Simulation summary

LiTaIrAl (F-43m, #216)
functional: r²SCAN
K0: 191 GPa

RaB6 (Pm-3m, #221)
functional: r²SCAN
K0: 146 GPa

Pd4CuH2 (C2/m, #12)
functional: r²SCAN
K0: 163 GPa

Pd2S (P42/nnm, #134)
functional: r²SCAN
K0: 114 GPa